{"compound": "hydroxylated monoclinic ZrO2(-111) facet bearing 4.5 bridging OH groups per square nanometer", "system": "reaction O-H* + Ru(EtCp)2 → O-Ru(EtCp)* + EtCpH (Ru(EtCp)2 = bis(ethylcyclopentadienyl)ruthenium) at a full inhibitor layer of butanal (bound by butanal + H* → C4H9O*; 3.0 per nm²), less one molecule per cell,, surface cell area 1.33 nm², p = 10 Pa", "method": "transition-state theory on HSE06-D3(BJ)//r²SCAN+rVV10", "remark": "not checked against measurements; an unconfirmed saddle; with estimated vibrations", "Arrhenius parameter E_a for the rate constant from the adsorbed state at 250 °C [eV]": 2.66, "base-10 logarithm of the unimolecular rate constant from the adsorbed state in s⁻¹ at 250 °C": -13.1, "log10 of the reaction probability per surface collision at 250 °C": -20.0}